crystal	space group	functional	formation energy from the elements [eV per atom]
ordered Mg0.4Zn0.6S0.8Se0.2	#119	DFT (PBEsol)	-1.01